Calculated properties

We ran transition-state theory on RPBE//r2SCAN+rVV10 on the reaction N-H* + N-Ta(NMe2)4* → (N)2Ta(NMe2)3* + HNMe2 (later ligand exchange; following N-H* + Ta(NMe2)5 → N-Ta(NMe2)4* + HNMe2; the grafted Ta is bonded to one NH of the surface) on β-Si3N4(0001) with 6.0 NH2 and 6.0 NH per nm² (1.50 nm² cell) (remark: r2SCAN+rVV10 missed its lab check on barriers; may be largely strain) and found that its lg(k/s⁻¹) for passage through the transition state at 100 °C is -9.3, its lg(k/s⁻¹) for passage through the transition state at 200 °C is -4.6, its lg(k/s⁻¹) for passage through the transition state at 300 °C is -1.6 and its lg(k/s⁻¹) for passage through the transition state at 400 °C is 0.6.